Calculated properties

With SCAN, we obtain for LiVOsGe in F-43m a calculated minimum direct band gap of 1.120 eV.
With HSE06, we obtain for RbLiF2 in Cmcm a calculated energy band gap of 8.53 eV.
With HSE06, we obtain for Ag2SnGeCl6 in R3, #146 a calculated minimum direct band gap of 4.449 eV.
Calculations on Ta2Ti2MoP5 in P-6m2, #187 with PBEsol yield a magnetic moment per atom of 0.07 μB/atom.
With HISS, we obtain for SrMn2Bi2 in P-3m1, #164 (cell parameters taken from CaMn2Bi2) a min. optical phonon freq. at Γ (imag. as negative) of 53.96 cm^-1.
Calculations on Ba3Ti2O7 in I4/mmm, #139 with AM05 (remark: doubtful: it includes the strain energy of another functional's geometry) yield an enthalpy of formation of -3.05 eV atom⁻¹.
Calculations on ZrSi2 in P6422, #181 (cell parameters taken from TaSi2) with rSCAN yield a density of states within about 0.2 eV of the Fermi energy of 0.398 states/eV per atom.
Calculations on Hg5S2Se2Te in R3m with PBEsol yield an elastic tensor component C44 of 11.85 GPa, a ν_VRH of 0.374, a longitudinal wave velocity of the polycrystalline aggregate of 2.978 km s⁻¹, an aggregate shear-wave velocity V_S of 1.337 km s⁻¹ and a θ_D from elastic constants of 147.1 K.